Relaxed structures from a DFT study of Au on Ga's site at the As core of the Frank partial of vacancy type in GaAs (F-43m)

They can include metastable forms and reference structures, such as a clean host or a free molecule. Learned potentials proposed many of the starting structures, and made any amorphous part.

The defect in the dipole's cell (As308AuGa307, charge -2), relaxed in r2SCAN:
616
Lattice="21.3215 -21.2769 -1.8854 20.0624 21.2769 1.9412 0 0 16.0337" pbc="T T T"
As 23.972 -11.878 0.05
Ga 26.287 -11.032 0.026
As 26.289 -8.574 0.032
Ga 28.538 -7.612 0.007
As 33.068 -7.455 0.031
Ga 7.871 -6.638 0.039
As 28.511 -5.203 0.023
Ga 24.008 -4.541 0.043
As 7.914 -4.182 0.027
Ga 30.556 -3.881 0.036
As 35.278 -3.737 0.049
Ga 10.277 -3.62 -0.021
Ga 3.354 -2.954 0.032
As 24.104 -2.107 0.041
Ga 29.545 -1.697 0.035
Ga 26.366 -1.222 0.023
As 3.472 -0.472 0.032
As 19.11 -18.346 0.091
Ga 21.505 -17.589 0.096
As 21.589 -15.122 0.073
Ga 23.952 -14.347 0.061
Ga 16.95 -14.103 0.078
As 17.004 -11.638 0.073
Ga 19.35 -10.951 0.067
Ga 12.431 -10.4 0.08
As 19.381 -8.5 0.066
As 12.446 -7.949 0.096
Ga 21.702 -7.755 0.054
Ga 14.813 -7.387 0.063
Ga 35.272 -6.264 0.051
As 21.71 -5.309 0.056
As 14.848 -4.958 0.069
Ga 17.19 -4.327 0.071
Ga 37.638 -2.853 0.055
As 17.247 -1.909 0.097
Ga 19.557 -1.173 0.072
Ga 12.68 -0.605 0.118
As 37.709 -0.357 0.05
Ga 14.939 2.111 0.23
As 12.595 1.725 0.91
Ga 9.467 7.574 1.776
As 7.351 6.226 1.919
As 14.097 7.662 1.92
As 9.533 10.034 1.873
As 16.308 11.027 1.948
Ga 11.683 11.332 1.91
Ga 27.465 -14.274 2.032
As 27.47 -11.772 2.039
Ga 29.686 -10.621 2.014
As 29.76 -8.156 2.031
Ga 25.15 -7.762 2.04
Ga 31.892 -6.786 2.04
As 25.151 -5.311 2.043
Ga 27.41 -4.384 2.027
As 31.889 -4.274 2.041
As 4.502 -3.842 2.029
Ga 6.887 -3.123 2.005
Ga 34.055 -2.937 2.047
As 27.73 -1.953 2.031
Ga 22.994 -1.246 2.05
As 7.153 -0.657 1.999
As 34.064 -0.307 2.041
Ga 4.856 0.289 1.987
Ga 31.875 0.994 2.03
As 22.988 1.181 2.046
Ga 25.294 1.956 2.033
As 5.002 2.81 2.009
As 32.157 3.477 2.022
Ga 7.418 3.653 2.049
Ga 34.543 4.03 2.024
As 25.301 4.362 2.023
As 18.537 4.522 2.044
Ga 27.646 4.931 2.02
Ga 20.822 5.303 2.026
As 34.654 6.516 2.014
As 27.725 7.363 2.005
As 20.844 7.742 1.992
Ga 30.103 7.869 2.009
Ga 23.157 8.482 1.996
Ga 16.337 8.585 1.961
As 30.125 10.323 2.002
As 23.187 10.924 1.982
Ga 25.527 11.61 1.988
Ga 18.611 11.867 1.963
As 25.564 14.053 1.979
As 18.635 14.321 1.954
Ga 20.976 15.105 1.966
As 21.041 17.562 1.956
As 22.693 -18.414 2.101
Ga 17.942 -17.495 2.094
As 25.129 -15.158 2.065
As 18.066 -15.014 2.081
Ga 20.431 -14.283 2.078
As 20.482 -11.817 2.069
As 13.549 -11.337 2.073
Ga 22.82 -11.048 2.057
Ga 15.9 -10.714 2.076
As 22.842 -8.588 2.055
As 15.923 -8.265 2.079
As 8.956 -7.559 2.06
Ga 18.269 -7.622 2.07
Ga 11.305 -6.949 2.068
As 18.295 -5.185 2.076
As 11.319 -4.477 2.088
Ga 20.607 -4.453 2.063
Ga 13.723 -4.109 2.072
As 20.691 -2.017 2.065
As 13.706 -1.716 2.098
Ga 16.074 -1.077 2.088
Ga 38.958 0.449 2.053
As 16.251 1.315 2.102
Ga 18.514 2.091 2.066
Ga 14.001 5.268 2.118
As 11.595 4.749 2.521
As 12.713 1.482 3.42
As 10.846 6.884 3.652
Ga 12.889 8.274 3.9
As 12.889 10.71 3.922
As 15.146 14.247 3.943
As 17.502 17.597 3.948
Ga 26.274 -11.032 4.046
As 26.28 -8.572 4.048
As 12.447 -7.937 4.048
Ga 28.514 -7.58 4.028
As 33.074 -7.469 4.042
As 28.498 -5.181 4.039
Ga 30.554 -3.878 4.042
As 35.279 -3.738 4.049
Ga 3.367 -2.949 4.027
Ga 29.543 -1.696 4.018
Ga 26.368 -1.227 4.046
As 3.53 -0.469 3.998
Ga 1.194 0.385 3.996
As 30.533 0.502 4.039
Ga 35.361 0.514 4.036
As 26.398 1.153 4.046
Ga 15.008 2.1 4.03
As 8.566 2.721 4.031
As 35.618 3.046 4.032
Ga 3.78 3.627 3.994
As 28.736 4.119 4.043
As 21.914 4.454 4.037
Ga 31.124 4.482 4.038
Ga 24.219 5.196 4.043
Ga 17.423 5.34 4.047
As 31.212 6.939 4.018
Ga 33.577 7.482 4.02
As 24.272 7.624 4.001
As 17.436 7.775 3.985
Ga 26.611 8.282 3.988
Ga 19.73 8.584 3.998
As 26.642 10.713 3.987
As 19.746 11.032 3.975
Ga 29.016 11.264 4.002
Ga 15.127 11.768 3.951
Ga 22.071 11.797 3.983
As 22.117 14.25 3.972
Ga 24.47 14.974 3.985
Ga 17.465 15.128 3.956
Ga 19.875 18.399 3.958
As 19.973 20.876 3.95
As 19.111 -18.347 4.101
Ga 21.506 -17.593 4.104
As 21.587 -15.125 4.084
Ga 23.949 -14.35 4.07
Ga 16.948 -14.108 4.083
As 23.964 -11.88 4.063
As 17.003 -11.642 4.077
Ga 19.35 -10.952 4.073
Ga 12.437 -10.386 4.06
As 19.381 -8.501 4.072
Ga 21.703 -7.756 4.061
Ga 14.809 -7.364 4.088
Ga 7.862 -6.58 4.057
Ga 35.273 -6.267 4.057
As 21.712 -5.31 4.064
As 14.835 -4.93 4.101
Ga 24.011 -4.542 4.05
Ga 17.182 -4.323 4.081
As 7.903 -4.122 4.059
Ga 37.638 -2.853 4.063
As 24.105 -2.108 4.055
As 17.247 -1.905 4.073
Ga 19.556 -1.167 4.059
As 37.707 -0.356 4.053
Au 8.251 0.237 4.073
As 19.561 1.264 4.094
Ga 21.857 2.02 4.051
As 15.167 4.497 4.083
Ga 10.283 -3.583 4.207
Ga 12.662 -0.832 4.17
Ga 10.99 3.137 4.253
As 10.326 -1.193 4.817
Ga 28.612 1.83 4.8
Ga 9.555 7.33 5.785
As 9.598 9.881 5.833
As 7.338 6.186 5.911
As 13.992 7.525 5.935
Ga 11.683 11.308 5.924
Ga 27.491 -14.29 6.049
As 27.482 -11.785 6.042
Ga 29.715 -10.666 5.958
As 29.772 -8.185 6.006
Ga 31.889 -6.784 6.038
Ga 27.408 -4.375 6.047
As 31.888 -4.269 6.046
As 4.471 -3.857 6.04
As 27.747 -1.947 6.046
As 34.124 -0.337 6.048
Ga 31.934 0.874 6.039
Ga 25.221 1.916 6.04
As 4.984 2.804 5.995
As 32.154 3.414 6.03
Ga 7.413 3.636 5.981
Ga 34.528 4.021 6.034
As 25.342 4.344 6.028
Ga 27.671 5.065 6.025
Ga 20.806 5.294 6.043
As 34.651 6.509 6.026
As 27.71 7.461 6.012
As 20.858 7.735 5.998
Ga 30.107 7.889 6.015
Ga 16.245 8.513 5.978
Ga 23.168 8.486 6.003
As 30.133 10.339 6.007
As 23.191 10.926 5.989
As 16.281 10.977 5.961
Ga 25.535 11.599 5.996
Ga 18.589 11.843 5.974
As 25.569 14.047 5.989
As 18.626 14.306 5.963
Ga 20.97 15.1 5.972
As 21.047 17.56 5.962
As 22.698 -18.412 6.113
Ga 17.939 -17.493 6.101
As 25.141 -15.155 6.074
As 18.062 -15.012 6.09
Ga 20.426 -14.282 6.084
As 20.479 -11.816 6.078
As 13.538 -11.316 6.078
Ga 22.815 -11.046 6.067
Ga 15.898 -10.728 6.08
As 22.84 -8.585 6.066
As 15.924 -8.285 6.079
Ga 25.147 -7.756 6.053
As 8.973 -7.567 6.053
Ga 18.267 -7.627 6.077
Ga 11.361 -7.092 6.087
As 25.15 -5.306 6.056
As 18.291 -5.192 6.08
As 11.412 -4.679 6.092
Ga 20.602 -4.459 6.068
Ga 13.737 -4.004 6.113
Ga 6.834 -3.127 6.085
Ga 34.069 -2.952 6.054
As 20.663 -2.025 6.071
Ga 22.971 -1.256 6.057
Ga 16.212 -1.037 6.104
As 6.934 -0.658 6.067
Ga 4.716 0.302 6.056
Ga 38.966 0.448 6.057
As 22.943 1.17 6.052
As 16.054 1.368 6.133
Ga 18.381 2.108 6.082
As 18.508 4.535 6.071
Ga 13.897 5.074 6.072
As 13.878 -1.567 6.16
As 12.116 3.437 6.375
Ga 28.613 1.832 7.273
As 10.404 -1.222 7.352
As 10.705 6.848 7.838
Ga 8.314 0.147 7.917
Ga 12.821 8.19 7.932
As 12.872 10.657 7.933
Ga 26.285 -11.03 8.049
Ga 28.537 -7.612 8.025
As 33.068 -7.458 8.048
As 28.511 -5.203 8.04
As 7.921 -4.187 8.047
Ga 10.286 -3.624 7.996
Ga 3.357 -2.955 8.04
Ga 26.365 -1.222 8.039
Ga 1.154 0.389 8.043
As 30.532 0.502 8.038
As 26.399 1.158 8.035
As 8.586 2.806 8.023
As 35.617 3.043 8.039
Ga 3.792 3.635 7.985
As 28.736 4.126 8.012
As 21.923 4.451 8.041
Ga 31.125 4.483 8.018
Ga 24.225 5.194 8.015
As 31.212 6.94 8.017
Ga 33.573 7.497 8.024
As 24.27 7.623 8.013
As 17.445 7.777 7.98
Ga 26.609 8.279 8.033
Ga 19.737 8.582 7.991
As 26.639 10.709 8.011
As 19.746 11.029 7.98
Ga 29.01 11.261 8.007
Ga 15.106 11.751 7.956
Ga 22.07 11.793 7.989
As 15.14 14.24 7.951
As 22.108 14.243 7.98
Ga 24.458 14.964 7.984
Ga 17.461 15.126 7.963
As 17.503 17.597 7.955
Ga 19.881 18.401 7.963
As 19.995 20.879 7.953
As 19.106 -18.345 8.108
Ga 21.501 -17.586 8.106
As 21.585 -15.12 8.089
Ga 23.946 -14.346 8.073
Ga 16.949 -14.103 8.093
As 23.97 -11.878 8.067
As 17.002 -11.638 8.088
Ga 19.349 -10.95 8.082
Ga 12.433 -10.406 8.099
As 26.287 -8.573 8.053
As 19.38 -8.5 8.081
As 12.45 -7.958 8.113
Ga 21.701 -7.754 8.071
Ga 14.815 -7.389 8.082
Ga 7.873 -6.64 8.061
Ga 35.271 -6.266 8.067
As 21.709 -5.308 8.072
As 14.851 -4.961 8.084
Ga 24.007 -4.538 8.059
Ga 17.192 -4.329 8.09
Ga 30.555 -3.881 8.052
As 35.278 -3.737 8.066
Ga 37.638 -2.854 8.071
As 24.103 -2.105 8.058
As 17.26 -1.911 8.119
Ga 29.544 -1.697 8.052
Ga 19.566 -1.173 8.094
Ga 12.691 -0.62 8.125
As 3.473 -0.474 8.061
As 37.707 -0.357 8.063
Ga 35.36 0.512 8.06
As 19.567 1.258 8.055
Ga 21.861 2.018 8.058
As 15.113 4.519 8.116
Ga 17.384 5.346 8.081
Ga 14.951 2.113 8.233
Ga 10.713 4.321 8.15
As 12.605 1.724 8.888
Ga 9.47 7.559 9.794
As 7.357 6.183 9.948
As 14.089 7.65 9.938
As 9.533 10.023 9.891
Ga 11.683 11.327 9.927
Ga 27.464 -14.294 10.047
Ga 29.686 -10.626 10.03
As 29.76 -8.16 10.047
Ga 27.409 -4.382 10.043
As 4.508 -3.837 10.045
Ga 6.904 -3.169 10.042
As 27.729 -1.951 10.047
As 7.182 -0.662 10.029
Ga 4.82 0.297 10.025
Ga 31.874 0.994 10.046
As 4.976 2.807 10.02
As 32.156 3.477 10.037
Ga 7.39 3.591 10.013
Ga 34.542 4.031 10.04
As 25.301 4.362 10.04
Ga 27.646 4.93 10.037
Ga 20.824 5.303 10.044
As 34.653 6.517 10.029
As 27.725 7.362 10.021
As 20.844 7.742 10.009
Ga 30.103 7.868 10.023
Ga 23.157 8.482 10.013
Ga 16.332 8.578 9.978
As 30.125 10.322 10.012
As 23.187 10.923 9.998
As 16.305 11.022 9.966
Ga 25.527 11.61 10.004
Ga 18.609 11.864 9.98
As 25.565 14.052 9.991
As 18.634 14.319 9.971
Ga 20.976 15.104 9.981
As 21.043 17.562 9.976
As 22.683 -18.412 10.117
Ga 17.94 -17.493 10.111
As 25.121 -15.155 10.081
As 18.063 -15.014 10.098
Ga 20.427 -14.281 10.094
As 20.48 -11.816 10.085
As 27.471 -11.785 10.055
As 13.55 -11.341 10.091
Ga 22.817 -11.047 10.073
Ga 15.902 -10.717 10.093
As 22.841 -8.587 10.071
As 15.926 -8.269 10.096
Ga 25.147 -7.757 10.057
As 8.963 -7.576 10.072
Ga 18.271 -7.624 10.088
Ga 11.313 -6.968 10.088
Ga 31.891 -6.788 10.056
As 25.149 -5.307 10.06
As 18.298 -5.187 10.094
As 11.33 -4.494 10.096
Ga 20.609 -4.454 10.081
As 31.888 -4.275 10.057
Ga 13.734 -4.118 10.092
Ga 34.053 -2.937 10.063
As 20.695 -2.017 10.087
As 13.714 -1.724 10.106
Ga 22.998 -1.246 10.069
Ga 16.084 -1.079 10.106
As 34.062 -0.306 10.056
Ga 38.942 0.451 10.071
As 22.988 1.181 10.063
As 16.255 1.314 10.112
Ga 25.295 1.956 10.05
Ga 18.519 2.091 10.082
As 18.539 4.521 10.062
Ga 13.988 5.254 10.14
As 11.567 4.737 10.544
As 12.742 1.492 11.405
As 10.845 6.877 11.675
Ga 12.892 8.271 11.92
As 12.888 10.707 11.939
Ga 28.513 -7.58 12.043
Ga 3.359 -2.961 12.042
Ga 29.543 -1.695 12.034
As 3.493 -0.478 12.007
Ga 1.159 0.39 12.007
Ga 15.034 2.107 12.048
As 35.616 3.046 12.049
Ga 3.763 3.638 12.009
As 31.212 6.937 12.033
Ga 33.578 7.479 12.038
As 24.271 7.623 12.018
As 17.437 7.776 12.002
Ga 26.611 8.279 12.004
Ga 19.732 8.585 12.014
As 26.643 10.709 12.002
As 19.747 11.033 11.991
Ga 29.019 11.248 12.017
Ga 15.127 11.766 11.968
Ga 22.074 11.798 11.999
As 15.145 14.245 11.96
As 22.121 14.253 11.988
Ga 24.478 14.971 11.996
Ga 17.463 15.126 11.973
As 17.498 17.595 11.965
Ga 19.87 18.396 11.973
As 19.95 20.873 11.968
As 19.108 -18.346 12.118
Ga 21.503 -17.59 12.125
As 21.583 -15.123 12.1
Ga 23.943 -14.349 12.09
Ga 16.947 -14.109 12.101
As 23.962 -11.88 12.078
As 17.003 -11.644 12.095
Ga 19.35 -10.953 12.092
Ga 26.272 -11.03 12.055
Ga 12.44 -10.394 12.08
As 26.279 -8.57 12.06
As 19.382 -8.503 12.09
As 12.453 -7.944 12.068
Ga 21.704 -7.757 12.079
As 33.072 -7.471 12.058
Ga 14.815 -7.371 12.107
Ga 7.864 -6.638 12.073
Ga 35.272 -6.267 12.073
As 21.714 -5.311 12.081
As 28.497 -5.181 12.054
As 14.841 -4.936 12.12
Ga 24.012 -4.541 12.068
Ga 17.189 -4.326 12.1
As 7.903 -4.172 12.075
Ga 30.553 -3.878 12.058
As 35.276 -3.739 12.066
Ga 37.634 -2.853 12.079
As 24.107 -2.108 12.074
As 17.247 -1.906 12.094
Ga 19.558 -1.168 12.079
Ga 26.37 -1.227 12.064
As 37.696 -0.356 12.07
Ga 8.236 0.099 12.142
As 30.534 0.502 12.056
Ga 35.353 0.514 12.053
As 26.398 1.153 12.064
As 19.56 1.263 12.113
Ga 21.857 2.019 12.069
As 8.552 2.609 12.059
As 28.736 4.119 12.06
As 15.167 4.501 12.102
As 21.916 4.453 12.054
Ga 31.124 4.481 12.054
Ga 24.22 5.194 12.06
Ga 17.427 5.342 12.062
Ga 10.271 -3.648 12.197
Ga 12.703 -0.794 12.163
Ga 11.023 3.091 12.269
As 10.349 -1.231 12.835
Ga 28.613 1.83 12.817
Ga 9.557 7.32 13.804
As 9.596 9.876 13.848
As 7.344 6.148 13.915
Ga 11.682 11.306 13.941
As 27.482 -11.785 14.044
Ga 29.714 -10.664 13.972
As 29.772 -8.184 14.02
Ga 4.656 0.321 14.041
As 4.956 2.81 14.017
As 32.153 3.413 14.047
Ga 7.388 3.589 14.046
As 25.342 4.343 14.046
Ga 27.671 5.064 14.042
As 34.651 6.507 14.045
As 13.993 7.523 13.954
As 27.711 7.459 14.029
As 20.857 7.734 14.015
Ga 30.108 7.883 14.032
Ga 16.246 8.512 13.996
Ga 23.167 8.483 14.019
As 30.136 10.331 14.024
As 23.189 10.923 14.006
As 16.281 10.977 13.978
Ga 25.534 11.588 14.013
Ga 18.589 11.842 13.991
As 25.564 14.037 14.006
As 18.626 14.305 13.98
Ga 20.97 15.096 13.988
As 21.042 17.557 13.978
As 22.699 -18.41 14.131
Ga 17.94 -17.494 14.12
As 25.14 -15.153 14.088
As 18.063 -15.013 14.108
Ga 20.426 -14.282 14.105
Ga 27.49 -14.29 14.055
As 20.48 -11.817 14.096
As 13.539 -11.318 14.098
Ga 22.816 -11.046 14.085
Ga 15.9 -10.73 14.099
As 22.841 -8.586 14.083
As 15.927 -8.287 14.099
Ga 25.147 -7.757 14.068
As 8.976 -7.581 14.076
Ga 18.269 -7.628 14.096
Ga 11.361 -7.092 14.098
Ga 31.889 -6.783 14.054
As 25.151 -5.306 14.072
As 18.293 -5.194 14.1
As 11.411 -4.668 14.109
Ga 20.604 -4.46 14.086
Ga 27.409 -4.375 14.064
As 31.887 -4.268 14.063
Ga 13.743 -4.01 14.126
As 4.468 -3.853 14.058
Ga 6.841 -3.173 14.074
Ga 34.068 -2.952 14.071
As 20.664 -2.026 14.089
As 27.749 -1.947 14.064
Ga 22.972 -1.257 14.075
Ga 16.197 -1.035 14.114
As 6.914 -0.65 14.057
As 34.122 -0.337 14.067
Ga 38.953 0.449 14.072
Ga 31.933 0.874 14.058
As 22.943 1.17 14.07
Ga 25.221 1.915 14.058
Ga 18.38 2.106 14.101
Ga 34.528 4.02 14.052
As 18.508 4.533 14.086
Ga 13.891 5.073 14.088
Ga 20.806 5.292 14.059
As 13.849 -1.566 14.176
As 16.049 1.368 14.159
As 12.109 3.432 14.4
Ga 28.613 1.832 15.291
As 10.361 -1.191 15.363
As 10.705 6.852 15.858
Ga 8.262 0.157 15.985
Ga 1.154 0.391 16.04
Ga 3.793 3.638 16.038
As 28.736 4.126 16.03
Ga 31.125 4.482 16.036
Ga 24.224 5.193 16.032
As 31.212 6.939 16.037
Ga 33.573 7.495 16.043
As 24.269 7.622 16.03
As 17.446 7.776 15.997
Ga 12.823 8.192 15.951
Ga 26.609 8.276 16.05
Ga 19.738 8.582 16.008
As 12.872 10.659 15.95
As 26.639 10.706 16.029
As 19.748 11.03 15.997
Ga 29.013 11.247 16.025
Ga 15.106 11.752 15.973
Ga 22.072 11.794 16.007
As 15.139 14.24 15.967
As 22.111 14.246 15.997
Ga 24.463 14.96 16.005
Ga 17.46 15.125 15.979
As 17.5 17.597 15.971
Ga 19.876 18.4 15.98
As 19.979 20.878 15.966
As 30.532 0.502 16.056
Ga 35.361 0.511 16.079
As 26.399 1.157 16.052
As 19.564 1.258 16.074
Ga 21.859 2.017 16.075
As 8.576 2.811 16.075
As 35.618 3.042 16.056
As 15.113 4.516 16.129
As 21.922 4.451 16.058
Ga 17.384 5.344 16.095
Ga 10.713 4.326 16.179
